Calculated properties

- tetragonal (P42/nmc) phase of HfO$_{2}$ doped with Al on 6.25% of cation sites, with 1.56% of the O sites vacant for charge compensation, 0% biaxial strain relative to the polar phase's (001) plane, lowest-energy orientation for this phase, one Hf$_{30}$Al$_{2}$O$_{63}$ SQS cell: r2SCAN+rVV10 (remark: the tetragonal cell is distorted, and is tetragonal only on average) density (ρ) 10.099 g/cm^3, effective phonon frequency of the polar modes 257 1/cm
- Co(iPr-amd) adsorbed on Co(0001), iPr-amd: N,N'-diisopropylacetamidinate: rev-vdW-DF2 shortest bond from adsorbate Co to surface Co 2.17 Å, minimum bond length from adsorbed-species nitrogen to surface cobalt 2.03 Å, max. C-C bond length (adsorbate) 1.53 Å, internal Co-N bond length of the adsorbate 1.96 Å, longest intra-adsorbate C-N bond length 1.51 Å
- Rh_i in amorphous Ni$_{50}$Zr$_{50}$, initially placed in the largest voids and relaxed, averaged over sites: PBEsol on r2SCAN geometries (remark: the same calculation in r2SCAN missed its lab check; a learned potential made the glass; single hops understate the barrier to diffusion) lowest single-hop migration barrier 0.89 eV
- the reaction CCHC(C)O* → CHC* + CCO* on Ru(10-11): harmonic transition-state theory on optB88-vdW//rev-vdW-DF2 (remark: the same calculation in rev-vdW-DF2 missed its lab check on barriers) log10 of the forward rate constant in s⁻¹ at 200 °C 6.0, log10 of the forward rate constant in s⁻¹ at 300 °C 7.4, log10 of the forward rate constant in s⁻¹ at 400 °C 8.3, log10 of the site-normalized backward rate constant in s⁻¹ at unit coverages, 300 °C 2.7
- Si-terminated MoSi$_{2}$(10-11) slab (hexagonal bulk structure) with CH$_{3}$NH$_{2}$ adsorbed: RPBE//rev-vdW-DF2 (remark: the same calculation in rev-vdW-DF2 missed its lab check on binding energies) harmonic ΔG$_{ads}$ at 200 °C, 10 Pa 0.67 eV, harmonic ΔG$_{ads}$ at 300 °C, 10 Pa 0.92 eV, harmonic ΔG$_{ads}$ at 400 °C, 10 Pa 1.17 eV
- amorphous InGaZnO$_{4}$ (a-InGaZnO$_{4}$), O atom (neighbours Ga at 1.86 Å (which has 4 O), Zn at 1.95 Å (4 O), In at 2.10 Å (5 O)), non-defective cell, melt-quench realization 1, spectrum broadened by 1 eV, photon energies calibrated using the experimental ZnO peak: LAK with a full core hole on r2SCAN geometries (remark: not checked against measurements; a learned potential made the glass) O K-edge σ$_{abs}$ at peak 1 of 3 0.84 Mb, oxygen K-edge photoabsorption cross section at peak 2 of 3 0.68 Mb, photoabsorption cross-section σ at the 3rd of 3 O K-edge peaks 0.66 Mb
- beta-N$_{4}$Si$_{3}$, silicon-vacancy pair (SiN–VN), N sites with 3 Si ligands, mean bond length 1.73 Å, and 3 Si ligands, mean bond length 1.74 Å, net spin moment 0 μB when the charge is +2 and 1 μB when it is +1, metastable geometry at charge +2: r²SCAN (remark: such values missed their lab check) Franck–Condon relaxation energy in charge state +2 after a vertical transition from charge state +1 0.93 eV, Huang-Rhys parameter for charge state +2, from the relaxed geometry of charge state +1 22, effective phonon energy ħΩ in charge state +2, along the +2/+1 configuration coordinate 36 meV, Franck–Condon relaxation energy in charge state +1 after a vertical transition from charge state +2 1.07 eV, Huang-Rhys parameter for charge state +1, from the relaxed geometry of charge state +2 22, effective phonon energy ħΩ in charge state +1, along the +2/+1 configuration coordinate 42 meV
- H/Si(111) at a coverage of one H on every top-layer Si atom, etch step (*Si)GeH2(OH) + HCl(g) → *SiH + GeH2Cl(OH)(g) (HCl breaking the last Ge-Si back bond), 1.15 nm² slab model: transition-state theory on rev-vdW-DF2//r2SCAN+rVV10 (remark: r2SCAN+rVV10 missed its lab check on barriers) log10 of the reaction rate per free site in s⁻¹ from the gas phase at 1 Torr and 25 °C -17.5, log10 of the reaction rate per free site in s⁻¹ from the gas phase at 1 Torr and 250 °C -8.9, log10 of the reaction rate per free site in s⁻¹ from the gas phase at 1 Torr and 600 °C -4.2, log base 10 of the per-second reaction rate constant of the adsorbed species at 25 °C -14.2, log base 10 of the per-second reaction rate constant of the adsorbed species at 250 °C -2.9, log base 10 of the per-second reaction rate constant of the adsorbed species at 600 °C 3.2
- CuAl2 (space group I4/mcm), In on Cu's site: r²SCAN Ω$_{rel}$ (supercell size: 192 sites) 18.9 Å^3, d$_{min}$(defect–Cu) 2.47 Å
- AlN (wurtzite), Mg content 16.7% and Hf content 16.7% of cation sites, (0001) film, -1% biaxial strain, one Al$_{32}$Mg$_{8}$Hf$_{8}$N$_{48}$ SQS: r²SCAN (remark: the same calculation in r2SCAN+rVV10 missed its lab check) kt2 (electromechanical coupling) 12.9 %
- reaction IrCp(CO)2* + O* → IrCp(CO)* + CO2* on Ir(211): harmonic transition-state theory on rev-vdW-DF2 (remark: this method missed its lab check on barriers; a pose with a barely broken bond is lower; a lower path, on which other bonds change too, may exist; only an estimate, as no saddle converged) 200 °C forward rate constant per site at unit coverages, log10(k/s⁻¹) -8.3, 300 °C forward rate constant per site at unit coverages, log10(k/s⁻¹) -4.7, 400 °C forward rate constant per site at unit coverages, log10(k/s⁻¹) -2.1
- calcium–cobalt neutral-atom pair in isolation, lowest-energy state found, separate α and β spatial orbitals: scalar-relativistic r2SCAN ⟨S²⟩(R = 1.8 Å) 0.91, ⟨S²⟩(R = 2 Å) 1.00
- hydroxylated (101) face of α-cristobalite (SiO$_{2}$) bearing 4.9 Q³ silanols per nm², etch step (*O)3Sn(OH) + HCl(g) → (*O)3SnCl + H2O(g) (HCl replacing OH; Sn in place of the reacting Si atom), 1.63 nm² slab model: HSE06-D3(BJ)//r2SCAN+rVV10 (remark: not checked against measurements) pre-reaction adsorption energy (negative = favorable) -0.41 eV, E$_{rxn}$ (non-interacting products minus non-interacting reactants) -0.61 eV, energy of the adsorbed products relative to the separated reactants -1.20 eV, desorption energy of the gas-phase product 0.59 eV
- a Ga dangling bond (backed by three N) with added O near the interface of SiO2 on the polar faces of GaN, 0.6 Å into the GaN from interface 1, the Ga face, (0001), of GaN against SiO2: TASK (remark: one site in one model; a metastable level in HSE06; a lower structure may be missing; the passivant also bonds to other atoms; a nearby site is lower; a lower state of another sort isn't counted; the same calculation in HSE06 missed its lab check) +1/0 CTL relative to the GaN VBM 0.06 eV
- clean alpha-Al$_{2}$O$_{3}$ (0001), band of the C-H stretch of CH3 bonded to N (the 3rd highest in wavenumber of 3 such; 2 modes per cell) at the reacting site after the step SiMe3(NMe2) → SiMe3* + NMe2*, A$_{cell}$ = 1.4 nm²: GGA-PBEsol (remark: not checked against measurements; the product may have lower forms; rough, from few k-points) per-cell infrared absorption intensity summed over x and y in the surface plane 470 km/mol
- V_O in a-In-Ga-O (In:Ga = 1:2), simulation cell of 180 atoms, sample ID 1, Fermi level at the conduction band bottom, energies vs. ½O$_{2}$: DD-PBE0 (remark: a learned potential made the glass; not checked against measurements; a lower path may be missing) sum of the lowest formation energy and the long-range migration barrier, charge +2 4.44 eV